Simulation summary

| Compound | Symmetry | Functional | Heat of formation [eV/atom] |
|---|---|---|---|
| S1 Se3 Si4 | C2 | vdW-DF2 | -0.27 |
| Ir1 Y8 Zn2 | C2/m | r²SCAN | -0.34 |
| In3 Sn1 | Pm-3m | r2SCAN+SOC | 0.06 |
| Pt3 Ti2 Zn2 | R-3m | r²SCAN | -0.77 |